the reaction cyclo[C(CH2CH3)(SiCl3)CHCHCHCH]* → cyclo[C(CH2CH3)(SiCl2)CHCHCHCH]* + Cl* on Ni/Si-terminated NiSi(111) was studied in harmonic transition-state theory on optB88-vdW//rev-vdW-DF2 (remark: the same calculation in rev-vdW-DF2 missed its lab check on barriers), where its log10(k_1/s⁻¹), forward step, T = 200 °C equals 0.3, its log10(k_1/s⁻¹), forward step, T = 300 °C equals 2.6, its log10(k_1/s⁻¹), forward step, T = 400 °C equals 4.2, its log10 k_b (s⁻¹ per site, unit coverages) at 300 °C equals -9.7 and its log10 γ at 300 °C, γ = reaction probability per gas-surface collision equals -2.4.

CH2CHC(O)CHCC* dissociation to CHCHC(O)CHCC* + H* at the (211) surface of rhodium was studied in harmonic transition-state theory on RPBE//rev-vdW-DF2, where its log10(k_1/s⁻¹), forward step, T = 200 °C equals 8.6, its log10(k_1/s⁻¹), forward step, T = 300 °C equals 9.4, its log10(k_1/s⁻¹), forward step, T = 400 °C equals 10.0 and its log10 k_b (s⁻¹ per site, unit coverages) at 300 °C equals 9.4.

Within harmonic transition-state theory on RPBE//rev-vdW-DF2, the reaction TiCpCl2* → TiCpCl* + Cl* on Al-terminated Al3Ti(110) is found to have a log10(k_1/s⁻¹), forward step, T = 200 °C of 10.3, a log10(k_1/s⁻¹), forward step, T = 300 °C of 10.7, a log10(k_1/s⁻¹), forward step, T = 400 °C of 11.1 and a log10 k_b (s⁻¹ per site, unit coverages) at 300 °C of 11.3.

Within harmonic transition-state theory on optB88-vdW//rev-vdW-DF2, the reaction SiCl3CH2CHCH2* → SiCl2CH2CHCH2* + Cl* on Co/Si-terminated CoSi(100) (remark: the same calculation in rev-vdW-DF2 missed its lab check on barriers; an adsorbed state has a lower form, perhaps behind a barrier; DFT didn't follow the whole path) is found to have a log10(k_1/s⁻¹), forward step, T = 200 °C of 8.9, a log10(k_1/s⁻¹), forward step, T = 300 °C of 9.4 and a log10(k_1/s⁻¹), forward step, T = 400 °C of 9.8.

Within harmonic transition-state theory on optB88-vdW//rev-vdW-DF2, CH2CHCHC(ads) → CHCHCHC(ads) + H(ads) on RhAl(110) with mixed Al/Rh termination (remark: the same calculation in rev-vdW-DF2 missed its lab check on barriers) is found to have a log10(k_1/s⁻¹), forward step, T = 200 °C of 7.2, a log10(k_1/s⁻¹), forward step, T = 300 °C of 8.3, a log10(k_1/s⁻¹), forward step, T = 400 °C of 9.1 and a log10 k_b (s⁻¹ per site, unit coverages) at 300 °C of 7.3.

the elementary step SiClF* + * → SiCl* + F* on Mo5Si3(110) with Si termination was studied in harmonic transition-state theory on rev-vdW-DF2 (remark: this method missed its lab check on barriers), where its log10(k_1/s⁻¹), forward step, T = 200 °C equals 3.3, its log10(k_1/s⁻¹), forward step, T = 300 °C equals 4.9, its log10(k_1/s⁻¹), forward step, T = 400 °C equals 6.0 and its log10 k_b (s⁻¹ per site, unit coverages) at 300 °C equals 8.2.

the dissociation of adsorbed MoOBr3 into adsorbed MoOBr2 and Br on C-precovered Mo(110) (8.9 C atoms per nm²) (A = 1.12 nm²) was studied in harmonic transition-state theory on rev-vdW-DF2 (remark: this method missed its lab check on clean surfaces' barriers; the surface itself rearranges; an adsorbed state may be short-lived; the layer has a lower arrangement that the search missed; may include a further rebuilding of the surface), where its log10(k_1/s⁻¹), forward step, T = 200 °C equals 12.2, its log10(k_1/s⁻¹), forward step, T = 300 °C equals 12.3 and its log10(k_1/s⁻¹), forward step, T = 400 °C equals 12.3.

Within harmonic transition-state theory on RPBE//rev-vdW-DF2, CH3C* dissociation to CH2C* + H* at the (111) surface of copper is found to have a log10(k_1/s⁻¹), forward step, T = 200 °C of -0.7, a log10(k_1/s⁻¹), forward step, T = 300 °C of 1.6, a log10(k_1/s⁻¹), forward step, T = 400 °C of 3.2 and a log10 k_b (s⁻¹ per site, unit coverages) at 300 °C of 4.4.

the dissociation of adsorbed SiH3N(CH3)2 into adsorbed SiH2N(CH3)2 and H on Si/Ti-terminated C54 TiSi2(131) (a < b < c setting) was studied in harmonic transition-state theory on RPBE//rev-vdW-DF2, where its log10(k_1/s⁻¹), forward step, T = 200 °C equals 13.0, its log10(k_1/s⁻¹), forward step, T = 300 °C equals 13.1, its log10(k_1/s⁻¹), forward step, T = 400 °C equals 13.1, its log10 k_b (s⁻¹ per site, unit coverages) at 300 °C equals 7.3 and its log10 γ at 300 °C, γ = reaction probability per gas-surface collision equals -0.3.

the reaction SiH2Cl2* → SiHCl2* + H* on Si-terminated CoSi2(111) precovered with 5.4 SiCl per nm² (A = 1.12 nm²) was studied in harmonic transition-state theory on optB88-vdW//rev-vdW-DF2 (remark: the same calculation in rev-vdW-DF2 missed its lab check on clean surfaces' barriers), where its log10(k_1/s⁻¹), forward step, T = 200 °C equals 3.4, its log10(k_1/s⁻¹), forward step, T = 300 °C equals 4.9, its log10(k_1/s⁻¹), forward step, T = 400 °C equals 6.0, its log10 k_b (s⁻¹ per site, unit coverages) at 300 °C equals 4.4 and its log10(reaction probability per collision from the gas) at 300 °C, site blocking by the layer ignored equals -5.2.

Within harmonic transition-state theory on RPBE//rev-vdW-DF2, Sc(CH3CH(CH2)CH3)Cl2(ad) + H(ad) → ScCl2(ad) + CH3CH(CH3)CH3(ad) (Al3Sc(111) slab, Al/Sc termination) (remark: the saddle is only one stage's, and another may be higher; DFT didn't follow the whole path) is found to have a log10 of the forward rate constant in site⁻¹ s⁻¹ at 200 °C and unit coverages of 5.2, a log10 of the forward rate constant in site⁻¹ s⁻¹ at 300 °C and unit coverages of 6.6, a log10 of the forward rate constant in site⁻¹ s⁻¹ at 400 °C and unit coverages of 7.6 and a log10 k_b (s⁻¹ per site, unit coverages) at 300 °C of 3.3.

Within harmonic transition-state theory on rev-vdW-DF2, CH2CH(ads) → CH2C(ads) + H(ads) on TiN(100) with mixed N/Ti termination (remark: this method missed its lab check on barriers) is found to have a log10(k_1/s⁻¹), forward step, T = 200 °C of 0.1, a log10(k_1/s⁻¹), forward step, T = 300 °C of 2.1, a log10(k_1/s⁻¹), forward step, T = 400 °C of 3.4 and a log10 k_b (s⁻¹ per site, unit coverages) at 300 °C of 9.8.